1. gaseous TaOCl, name: chlorooxotantalum: CCSD(T)//ωB97X-D3(BJ) (remark: not checked against measurements; a ground state's spin is unsure; lacks the spin-orbit correction) first vertical ionization energy 7.95 eV, adiabatic ionisation energy 7.85 eV, vertical electron affinity 1.65 eV, EA (adiabatic) 1.81 eV
2. IGZO (P2/m), Ga–vacancy defect pair (Ga_Zn–V_In), Ga and Zn ordered in rows, charge -1, spin 1/2, on the In site with 6 O at a mean 2.19 Å, about Cs symmetry, nucleus: Ga with 5 O at 1.85 to 2.17 Å, 4.63 Å from the atom with the most spin, mean of 2 alike: r2SCAN on HSE06 geometries (remark: the isotropic part lacks core polarization; in a test radical the isotropic part was over 25% off the all-electron value) A_iso(⁶⁹Ga) -7.43 MHz, ⁶⁹Ga anisotropic hyperfine parameter b (A∥ = a + 2b) 0.37 MHz
3. monoclinic hafnium oxide (P2_1/c), Rh-on-Hf substitution (Rh_Hf), net spin moment: 1 μB for charge -4, 0 μB for charge -5: DD-r2SCAN (remark: one charge is never the lowest (negative U)) (4-/5-) level relative to the valence band maximum 5.66 eV, (4-/5-) level's depth below the conduction band minimum 0.92 eV
4. the reaction star-C4* → CCC* + C* on Co/Si-terminated CoSi(100), star-C4: three bare carbon atoms around a fourth: harmonic transition-state theory on RPBE//rev-vdW-DF2 (remark: the surface itself rearranges) log10 of the reverse rate constant in s⁻¹ at 300 °C, per site at unit coverages 2.2